DFT results

When BaGeO3 (barium germanate) (P212121, No. 19) is calculated with LDA (remark: doubtful: it includes the strain energy of another functional's geometry), the E_form is -2.54 eV atom⁻¹.
When Pb7S2Se2Te3 (C2/m, No. 12) is calculated with PET-OMAD-S (machine-learned potential), the K0 is 45 GPa.
When hafnium titanium tin oxide (HfTiSnO6) (P312, No. 149) (at 4.5 GPa) is calculated with HISS, the computed Eg (direct) is 5.037 eV.
We ran HSE06 on YCuSeTe (R-3m, No. 166) (on the lattice of LaCuSeTe) and found that its computed Eg (direct) is 1.867 eV.